First-principles data

- amorphous InGaZnO_x (In/Ga/Zn molar ratio 1/3/6), O atom (neighbours Ga at 1.87 Å (which has 3 O), Ga at 1.96 Å (5 O), Zn at 2.19 Å (4 O), In at 2.32 Å (6 O); 4.8 Å from the defect) at an O vacancy holding one H (charge 0; as H on metal; the missing O was bonded to 1 Ga and 3 Zn; nearest metals Ga at 1.8 Å, Zn at 1.9 Å, Zn at 2.2 Å, Zn at 2.7 Å and Zn at 3.3 Å): DFT (r2SCAN) (remark: not checked against measurements; a learned potential made the glass; this form is never the stable one in HSE06) oxygen-17 isotropic hyperfine coupling (HFC) -42.8 MHz, principal ¹⁷O HFCC (smallest in magnitude) -32.4 MHz, principal ¹⁷O HFCC (middle in magnitude) -32.5 MHz, ¹⁷O hyperfine principal value (largest in magnitude) -63.6 MHz
- solid Cu(C7H11N2)2 (C7H11N2 has SMILES CC([NH-])=CC1=NCCC1), molecular crystal, space group P-1, 2 formula units per primitive cell: r²SCAN-D4//rev-vdW-DF2 (remark: the same calculation in rev-vdW-DF2 missed its lab check on differences between like compounds; melting and decomposition are ignored; this method overstates metal-organics' vapor pressures, on average over tenfold) log10 of the vapor pressure in Pa at 25 °C -4.7, log10 of the vapor pressure in Pa at 125 °C 1.1, log10 of the vapor pressure in Pa at 175 °C 3.0, log10 of the vapor pressure in Pa at 225 °C 4.5, temperature for a sublimation pressure of 1 Torr 424 K
- Nb₃PbS₆ (P6₃/mcm), r2SCAN structure: DFT (r2SCAN) vF (Fermi-surface average) 3.67 ×10⁵ m/s
- gas-phase reaction CH3NC(CH3)NCO → CH3NCCH2 + NHCO: r²SCAN+rVV10//PBE0-D3(BJ) (remark: not checked against measurements) reaction enthalpy at 298 K 124.6 kJ/mol